Calculated properties

Formula & Space group & Functional & Result \\
\hline
SnGeS2 & Pmn21 & r2SCAN+rVV10 & mean electron mass 0.40 m_e \\
Cl2 Se2 Th1 & C2/m, No. 12 & r2SCAN+rVV10 & holes' distance to the next band at their edge 0.73 eV; electrons' least distance to the next band, among the states near their edge 0.77 eV; holes' least distance to the next band, among the states near their edge 0.58 eV; electron mass in the lightest direction within the layers 0.24 mₑ; ratio of the heaviest to the lightest electron mass within the layers 105.7 \\